Simulation summary

formula, symmetry, functional, result
Mn2MoSe4, "P1, no. 1", r2SCAN meta-GGA, log moment slope with log volume 0.74; hydrostatic bulk modulus 31.7 GPa
ordered Hf0.5Zr0.5In, "Cmmm, no. 65", r2SCAN meta-GGA, interband ε2 (0.5 eV) 24; interband ε2 (0.75 eV) 17; interband ε2 (1 eV) 12; interband ε2 (1.25 eV) 16; interband ε2 (1.5 eV) 19; interband ε2 (2 eV) 17